Computed values

With DFT-r2SCAN, we obtain for PbBi$_{2}$TeO$_{8}$ (space group Cmmm) a 6s orbital population per Pb atom (occupied states) of 1.0, a lead 6s band centre (filled states only, valence band top at zero) of -8.22 eV, a 6p orbital population per Pb atom (occupied states) of 0.9, a lead 6p band centre (filled states only, valence band top at zero) of -4.58 eV, a 6s orbital population per Bi atom (occupied states) of 1.8 and a bismuth 6s band centre (filled states only, valence band top at zero) of -8.60 eV.
Calculations on ZnSiF$_{6}$ (zinc fluosilicate) (space group R$\bar{3}$) with DFT-r2SCAN yield a 3d orbital population per Zn atom (occupied states) of 10, a zinc 3d band centre (filled states only, valence band top at zero) of -2.20 eV, a 3p orbital population per Si atom (occupied states) of 0.6, a silicon 3p band centre (filled states only, valence band top at zero) of -4.64 eV, a 2p orbital population per F atom (occupied states) of 5.7 and a fluorine 2p band centre (filled states only, valence band top at zero) of -2.41 eV.
Calculations on Rb$_{2}$Hg$_{3}$ZnF$_{12}$ (space group R$\bar{3}$m) with DFT-r2SCAN yield a 2p orbital population per F atom (occupied states) of 5.7 and a F 2p-band center vs. E$_{F}$ (occupied states) of -2.69 eV.
Calculations on MoCoGa (space group I4mm) with DFT-r2SCAN yield a 4p orbital population per Ga atom (occupied states) of 2.3 and a Ga 4p-band center vs. E$_{F}$ (occupied states) of -4.16 eV.
With r2SCAN+rVV10, we obtain for Pb$_{2}$LaAgS$_{4}$ (space group Cmcm) a 4d orbital population per Ag atom (occupied states) of 9.8, a silver 4d band centre (filled states only, valence band top at zero) of -3.93 eV, a 6s orbital population per Pb atom (occupied states) of 1.9, a lead 6s band centre (filled states only, valence band top at zero) of -7.05 eV, a 6p orbital population per Pb atom (occupied states) of 1.5 and a 5d orbital population per La atom (occupied states) of 1.7.
With DFT-r2SCAN, we obtain for GdPdAuSi$_{2}$ (space group I$\bar{4}$m2) a 5d orbital population per Gd atom (occupied states) of 2.2, a Gd 5d-band center vs. E$_{F}$ (occupied states) of -2.84 eV, a 4f orbital population per Gd atom (occupied states) of 7.1, a Gd 4f-band center vs. E$_{F}$ (occupied states) of -5.54 eV, a 4d orbital population per Pd atom (occupied states) of 9.3 and a Pd 4d-band center vs. E$_{F}$ (occupied states) of -3.67 eV.
Calculations on NiGeSe (space group Pca21) with DFT-r2SCAN yield a 4p orbital population per Se atom (occupied states) of 4.4 and a Se 4p-band center vs. E$_{F}$ (occupied states) of -3.69 eV.
Calculations on Sc2PdSi3 (space group Cm) with DFT-r2SCAN yield a 3d orbital population per Sc atom (occupied states) of 2.0, a Sc 3d-band center vs. E$_{F}$ (occupied states) of -2.12 eV, a 4d orbital population per Pd atom (occupied states) of 9.3, a Pd 4d-band center vs. E$_{F}$ (occupied states) of -4.34 eV, a 3p orbital population per Si atom (occupied states) of 3.0 and a Si 3p-band center vs. E$_{F}$ (occupied states) of -3.96 eV.